DFT results

We ran r2SCAN meta-GGA on RuCu8 (I4/mmm) and found that its electronic density of states near the Fermi level (within about 0.2 eV) is 0.635 states/eV per atom.

We ran DFT (PBEsol) on MgZn3Se4 (P-4m2) (on the lattice of CdZn3Se4) and found that its computed direct band gap is 1.399 eV.